DFT results

| Crystal | Space group | Functional | Remark | Result |
|---|---|---|---|---|
| (101)-oriented Li₂CdCl₄ surface | Imma, No. 74 | r2SCAN meta-GGA | - | ionisation energy 7.18 eV |
| LiCu₃Ge | P2₁/m, No. 11 | r2SCAN meta-GGA | - | hyperbolic bandwidth 0.00 eV; metric chroma (C*) 10; CIE L* 79; a* value 7; b* component in CIE L*a*b* color space 7; minimum plasma frequency over polarization directions 5.34 eV |
| Co5Si3 | P63/mcm | r2SCAN meta-GGA | - | volume 10.9 Å^3/atom |
| CaAl2Sb2O7 | R32 | Boltzmann equation in r2SCAN | - | fractional contribution of intermode tunnelling to κ_ph at room temperature from the phonon Boltzmann equation in r2SCAN 3.77 %; max-to-min anisotropy ratio of the phonon thermal conductivity at room temperature from r²SCAN BTE calculations 1.36; lowest directional κ_L at room temperature (r2SCAN, phonon BTE) 4.06 W/m·K; average frequency-normalised phonon linewidth at room temperature (Boltzmann transport, r2SCAN) 1.75 %; κ_l,avg (300 K, phonon BTE, r2SCAN) 5.04 W/m·K |
| TlTbCl4 | C2/c | HSE06 hybrid DFT | without spin-orbit coupling | min[E_CB2(k) − E_CB1(k)] for k near the CBM (HSE06, up to 5 eV) 0.00 eV |
| (311̄)-oriented Sr₂BiTaO₆ surface | C2/m, No. 12 | r2SCAN meta-GGA | - | surface energy 0.76 J/m2 |
| Sc5Ga2Bi2 | Cmce | G0W0@r2SCAN | - | hot-electron lifetime at 2 eV (G0W0) 4.4 fs; inelastic mean free path of electrons at 2 eV from one-shot GW 0.69 nm; inelastic mean free path of electrons at 5 eV from one-shot GW 0.3 nm; inelastic lifetime τ of 2 eV holes in the G0W0 approximation 5.1 fs; inelastic mean free path (IMFP) of 2 eV holes from G₀W₀ 1.1 nm |
| (011̄2)-oriented RhCu₄ surface | R3̄m, No. 166 | r2SCAN meta-GGA | - | work function φ 4.71 eV |
| CoC₆N₆H₃ | P3̄1m, No. 162 | r2SCAN+rVV10 | - | volumetric mass density 1.86 g/cm^3; energy above the convex hull of competing phases 406 meV/atom; cohesion energy 5.14 eV/atom |
| AgZnInTe₃ | Cm, No. 8 | r2SCAN's bands fitted to HSE06's (with spin-orbit coupling) | - | HSE06+SOC band gap of the bands used 0.82 eV |
| BaRuO₄ | I4₁/a, No. 88 | r2SCAN meta-GGA | - | magnetic moment 0.00 μB/atom |
| ZrTiTe₄ | P2/m, No. 10 | vdW-DF3-opt2 | - | magnetic moment 0.00 μB/atom |
| Y₃Bi₂Te | Immm, No. 71 | r2SCAN meta-GGA | - | modulus of rigidity 36 GPa; Young's modulus 91 GPa |
| ThNiAg | P6̄2m, No. 189 | Meep, on r2SCAN | - | WGP ER (λ = 193 nm) 14.0 dB; wire-grid polarizer transmittance at 193 nm 26 % |
| Ni₃Mo₂O₈(TeO₃) | C2/m, No. 12 | r2SCAN meta-GGA | - | E_f -1.64 eV/atom |
| (100)-oriented CsHg₃Bi surface | Cmcm, No. 63 | r2SCAN+rVV10 | - | work function φ 3.59 eV |
| Ti(NO₃)₄ | P2₁/c, No. 14 | r2SCAN+rVV10 | - | modulus of rigidity 7 GPa; Young's modulus 19 GPa |
| Cd2GeS4 | I-42m | r2SCAN+rVV10 | - | E_f -0.63 eV/atom |
| Ba₃Ru₂O₉ | R3̄m, No. 166 | r2SCAN meta-GGA | - | volumetric mass density 6.53 g/cm^3; energy above the convex hull of competing phases 16 meV/atom; cohesion energy 5.17 eV/atom; N(E_F) 0.48 per eV per atom |
| calcium ferrite-type SrIn₂O₄ | - | r2SCAN+rVV10 | - | volumetric mass density 6.87 g/cm^3; energy above the convex hull of competing phases -79 meV/atom; cohesion energy 4.95 eV/atom |
| YCuSb₂ | P4/nmm, No. 129 | r2SCAN+rVV10 | - | hyperbolic bandwidth 0.00 eV; metric chroma (C*) 2; CIE L* 75.2; a* value 2; b* component in CIE L*a*b* color space 0.0; minimum plasma frequency over polarization directions 2.27 eV |
| La2Ti2O7 | Cmc21 | TASK | - | calculated E_g^dir − E_g (TASK) 0.14 eV |
| LaCuSi | P6₃/mmc, No. 194 | r2SCAN meta-GGA | - | ratio of the second-largest to the largest principal plasma energy 1; fraction of incident solar radiation absorbed by a flat surface 52 %; luminous transmittance in daylight (10 nm film) 37 %; plasmonic figure of merit −ε′/ε″ at 633 nm 0.00; reflectivity R(λ = 633 nm) 44 %; polarised reflectance contrast ΔR at 633 nm 5 points |
| Cu₂InAlSeS₃ | P1, No. 1 | r2SCAN meta-GGA | - | E_f -0.76 eV/atom |